First-principles data

InB2N3 (P63/m) (at 2 GPa) was studied in DFT (LDA), where its hole effective mass m_h* harmonically averaged over directions equals 1.562 m_e.

magnesium copper titanium sulfide (MgCu2TiS4) (I-4, #82) was studied in DFT-r2SCAN (remark: doubtful), where its electron effective mass equals 1.47 m_e.

Within PET-OMat-S (machine-learned potential), La4MgIn3 (R-3m) is found to have an average volume per atom of 31.1 Å³/atom.

hafnium tantalum vanadium oxide (HfTa2VO8) (C222, #21) (at p = 9 GPa) was studied in MS2, where its net spin moment equals 0.22 μ_B/atom.

V4Se7S (P3m1) (spins ferromagnetic) was studied in rVV10, where its calculated E_gap equals 0.00 eV.

Within AK13, C3H7PO2 (P-1, #2) (at p = 3 GPa) is found to have a hole effective mass m_h* harmonically averaged over directions of 3.180 m_e.

AgTe2O5 (C2/c, #15) ((001) biaxial strain, ε = -0.8%) was studied in r2SCAN+D3(BJ), where its unit-cell parameter a equals 12.45 angstrom, its unit-cell parameter b equals 5.289 angstrom, its c lattice constant equals 7.879 angstrom, its ρ_calc equals 6.221 g/cc, its mean NN distance equals 1.921 angstrom and its smallest first-neighbour distance of oxygen equals 1.866 angstrom.

C6H9N3Te2 (P21) was studied in HSE06+D3, where its ρ_calc equals 2.502 g/cc, its mean NN distance equals 1.215 angstrom, its unit-cell parameter a equals 7.145 angstrom, its unit-cell parameter b equals 6.535 angstrom, its c lattice constant equals 10.76 angstrom and its lattice angle β of the conventional cell equals 92.41 deg.

Within DFT-HSE06, intermetallic CrPtGa (P3m1, #156) (remark: doubtful: the cell is unstable against strain in DFT) is found to have an isotropic shear modulus μ (Hill approximation) of 41.96 GPa, a VRH Young's modulus of 114.6 GPa, a single-crystal elastic constant C11 of 225.3 GPa, a single-crystal elastic constant C12 of 154.8 GPa, a single-crystal elastic constant C13 of 73.75 GPa and a single-crystal elastic constant C33 of 229.8 GPa.

Within HSE06+D3(BJ), 3R-tantalum diselenide (at p = 2 GPa) is found to have a DOS within ~0.2 eV of E_F of 0.597 states/eV per atom and a mean Fermi speed of 3.678 10⁵ m/s.

calcium lithium antimonide (CaLiSb2) (I4/mmm, #139) was studied in optB88-vdW (remark: doubtful: it includes the strain energy of another functional's geometry), where its enthalpy of formation equals -0.66 eV per atom.

Within DFT-PBEsol, intermetallic Cr4FeAl5 (P4/mmm, #123) is found to have a net spin moment of 1.12 μ_B/atom.